{"formula": "surface-hydroxylated m-ZrO₂(-111) (4.5 OH_br/nm²)", "case": "surface Zr atom (bonded to 7 O, and to O of the adsorbate; 1.7 Å below the adsorbate-free surface's top heavy atom) beside adsorbed atomic O, adsorbate coverage of 0.75 per nm²", "xc": "r2SCAN ΔSCF on r2SCAN+rVV10 geometries", "remark": "its lab check passed, but had no case like this; a bond of the surface opens; less sure for a transition metal in a compound", "core-level Zr 3d5/2 binding-energy shift (relative to the substrate's own line) [eV]": 0.18, "initial-state part of the Zr 3d5/2 shift (relative to the substrate's own line) [eV]": 0.12, "final-state (screening) part of the Zr 3d5/2 shift (relative to the substrate's own line) [eV]": 0.06}